titanite-type CaGe₂O₅ in C2/c, No. 15, La-on-Ca substitution (La_{Ca}) / r2SCAN with HSE06 band edges / transition level ε(+/0) measured from the VBM 4.59 eV / transition level ε(+/0) measured down from the CBM 0.04 eV
NaBS₂ in R-3c, No. 167, Cl-on-S substitution (Cl_{S}), site 18e at 0.24 0 0.25 / r2SCAN with HSE06 band edges (remark: further charges may be stable) / transition level ε(+/0) measured from the VBM 2.29 eV / transition level ε(+/0) measured down from the CBM 1.21 eV